diamond cubic Si, Mn_Si, minimum-energy configuration at every charge state
functional: HSE06 hybrid DFT
remark: a charge isn't stable at this strain
change in formation energy at -2% biaxial strain in the (001) plane in the most favourable orientation (charge -2, Fermi level at the valence band top): -112 meV
change in formation energy at +2% biaxial strain in the (001) plane in the most favourable orientation (charge -2, Fermi level at the valence band top): -469 meV